Calculated properties

monoclinic HfO2 (P21/c), La on Hf's site next to Zr on Hf's site, charge +1, spin 1, about C1 symmetry, nucleus: Hf with 7 O at 2.00 to 2.30 Å, 3.98 Å from the atom with the most spin by HSE (remark: the isotropic part lacks core polarization) → ¹⁷⁷Hf A-tensor eigenvalue of smallest magnitude -10.6 MHz, ¹⁷⁷Hf principal hyperfine coupling constant (middle by magnitude) -11.8 MHz, largest-magnitude principal value of the ¹⁷⁷Hf hyperfine tensor -13.0 MHz